First-principles data

Co8W (I4/mmm), (001)-oriented surface, d_slab = 3.5 Å | DFT-r2SCAN | total magnetic moment per atom: 1.42 μB/atom
Pb2SSnTe2 (P-3m1) | revTPSS | CBM effective mass: 0.13 m_e
Ta2VFe3 (P63/mmc), (10-10) surface, 8.4 Å film | DFT-r2SCAN (remark: doubtful) | calculated energy gap: 0.00 eV
Ga3Sb3Sc10 (P-62m), neutral Sb interstitial, 32-site supercell | DFT-PBEsol | density of states within about 0.4 eV of the Fermi energy: 0.861 states/eV per atom
SrTcO3 (C2/m), (110) surface, 10.4 Å film | DFT-r2SCAN | electron affinity (EA): 3.02 eV
MgY3Pd2CuAl2 (Amm2), neutral Cu-on-Pd antisite, 36-atom cell | DFT-PBEsol | density of states within about 0.4 eV of the Fermi energy: 0.636 states/eV per atom
Nb5Ta2, (0001)-cut slab, slab thickness ca. 13 Å, Miller indices {111} referred to the underlying cubic lattice | DFT (LDA) | density of states within about 0.2 eV of the Fermi energy: 1.199 states/eV per atom
CdPb4STe4 (C2/m), neutral Te antisite on the Pb site (next to 3 S and 3 Te), pure-element reservoirs, 30-atom supercell | DFT-HSE06 (remark: doubtful: it includes the strain energy of another functional's geometry) | E_f: 1.81 eV